| Formula | Symmetry | System | Method | Computed E_gap [eV] |
|---|---|---|---|---|
| rhombohedral HfCdN₂ | R-3m, #166 | at the lattice parameters of MgHfN₂ | M06 | 3.86 |
| monoclinic BiGaSe | P2₁/m, #11 | at the lattice parameters of AlBiSe | MN12-SX | 0.96 |
| tetragonal SnAgZr | I4mm, #107 | at the lattice parameters of ZrAgAl | HISS | 0.00 |
| AlScIn2N4 | Cmmm | - | hybrid DFT (HSE06) | 2.22 |
| L12 TiIr3 | Pm-3m | -2% biaxial strain in the (111) plane | hybrid DFT (HSE06) | 0.00 |
| tetragonal AlIn₂P₂As | I-4m2, #119 | at 3 GPa | hybrid DFT (HSE06) | 1.98 |
| RhZn2Ga | P4/mmm | - | r²SCAN-L | 0.00 |
| cubic CuPtScMg | F-43m, #216 | - | optPBE-vdW | 0.00 |